DFT results

the polar Pca2₁ phase of HfO$_2$ with 6.25 cat.% La and compensating vacancies on 1.56% of O sites (Hf$_{30}$La$_2$O$_{63}$ SQS (one configuration), (111) film, in-plane strain +3% biaxial, single domain, long axis labelled 1, polarization axis labelled 3 with its sense taken from the fluorite parent) was studied in PBEsol (remark: not checked against measurements), where its substrate-clamped piezoelectric constant d$_{33}$,f in the out-of-plane direction equals 0.28 pm/V. Within r2SCAN+rVV10, Hf$_{0.5}$Zr$_{0.5}$O$_2$:(Al,P) in the polar Pca2₁ phase, on 6.25% and 6.25% of cation sites respectively (mechanically free, single Hf$_{14}$Zr$_{14}$Al$_2$P$_2$O$_{64}$ SQS, monodomain, long axis as 1, polarization as 3, sign of P taken from the fluorite reference) (remark: not checked against measurements; functionals disagree widely) is found to have a clamped-film piezoelectric coefficient d33,f along c of -2.35 pm/V. HfO$_2$:(La,V) in the polar Pca2₁ phase, on 6.25% and 6.25% of cation sites respectively (mechanically free, single Hf$_{28}$La$_2$V$_2$O$_{64}$ SQS, monodomain, long axis as 1, polarization as 3, sign of P taken from the fluorite reference) was studied in PBEsol (remark: not checked against measurements; functionals disagree widely), where its clamped-film piezoelectric coefficient d33,f along c equals -3.80 pm/V. the polar Pca2₁ phase of ZrO$_2$ with 12.5 cat.% Al and compensating vacancies on 3.12% of O sites (Zr$_{28}$Al$_4$O$_{62}$ SQS (one configuration), (001) film, in-plane strain +2% biaxial, single domain, long axis labelled 1, polarization axis labelled 3 with its sense taken from the fluorite parent) was studied in PBEsol (remark: not checked against measurements; the polar phase is strongly distorted; a more distorted form of the stress-free polar phase is lower), where its substrate-clamped piezoelectric constant d$_{33}$,f in the out-of-plane direction equals -9.78 pm/V. polar orthorhombic (Pca21) Hf0.5Zr0.5O2 with Ti on 12.5% of the cation sites ((111) film at +2% biaxial strain, one quasi-random Hf14Zr14Ti4O64 cell, single domain, axis 1 the long one and 3 along the polarization as counted from fluorite) was studied in r2SCAN+rVV10 (remark: not checked against measurements), where its substrate-clamped piezoelectric constant d$_{33}$,f in the out-of-plane direction equals -4.52 pm/V. Within PBEsol, polar orthorhombic (Pca21) Hf0.5Zr0.5O2 with Sc on 9.38% of the cation sites and V on 9.38% of the cation sites (stress-free, one quasi-random Hf13Zr13Sc3V3O64 cell, single domain, axis 1 the long one and 3 along the polarization as counted from fluorite) (remark: not checked against measurements; functionals disagree widely) is found to have a clamped-film piezoelectric coefficient d33,f along c of -3.96 pm/V.